| crystal | space group | system | theory | result |
|---|---|---|---|---|
| NaTi₅O₄ (sodium titanium oxide) | P6₃/mmc | (0001) slab | r²SCAN+rVV10 | surface energy 1.24 J/m² |
| SrGeTeO6 | P312 | - | r2SCAN | calculated electronic band gap 4.00 eV |